Computed values

Rb2YScSeS3 (space group Pm)
functional: SCAN
remark: doubtful: it includes the strain energy of another functional's geometry
E_mix (ref. Rb2YScSe4 and Rb2YScS4, both P2/m): 1.690 meV atom⁻¹

Lu2AsTe (space group R-3m, no. 166)
functional: optB88-vdW
D(E) averaged from about 0.2 eV below to about 0.2 eV above E_F: 0.366 states/eV per atom
Fermi-surface average of v_F: 6.166 10⁵ m/s

ScGaAlN3 (space group I4mm)
functional: MN12-L
orientationally averaged effective hole mass (harmonic average): 0.400 m₀

PtZnAg2 (space group P-6m2, no. 187)
functional: DFT-PBEsol
D(E) averaged from about 0.2 eV below to about 0.2 eV above E_F: 0.357 states/eV per atom
Fermi-surface average of v_F: 8.473 10⁵ m/s
Hill shear modulus: 49.20 GPa
Hill Young's modulus E_H: 133.4 GPa
elastic stiffness coefficient c11: 239.1 GPa
elastic stiffness coefficient c12: 128.2 GPa